When the reaction W-O + H2 → W-H + H-O of one molecule with one W-O bond in amorphous WO3 (at one 1.7 Å bond picked for a low product, with the attacked W bonded to 4 O, and the leaving O to 1 W, in the product) is calculated with r2SCAN+rVV10 (remark: a learned potential made the glass; other bonds change too; its cells are open ones, with large voids; reducing the cations instead may be far more favourable; the attacked bond doesn't fully break), the distance from the attacked W to the leaving O is 1.82 Å, the distance from the attacked W to the molecule's attacking H is 1.70 Å, the distance from the molecule's attacking H to the transferred H is 2.75 Å and the distance from the leaving O to the transferred H is 1.00 Å.